Computed values

Calculations on LuRu2BP in Cmcm with r2SCAN meta-GGA yield a B$_{0}$ of 198 GPa.
With MACE-MPA-0 (machine-learned potential), we obtain for As2 Co2 Fe1 Mn1 in Pmc2$_{1}$ a B$_{0}$ of 141 GPa.
Calculations on CaOF in C2/m with PBEsol+D3(BJ)-ATM yield a B$_{0}$ of 97 GPa.
With SevenNet-l3i5 (machine-learned potential), we obtain for Lu4 N1 O3 in Pm$\bar{3}$m (in the Sc$_{4}$NO$_{3}$ lattice) a B$_{0}$ of 362 GPa.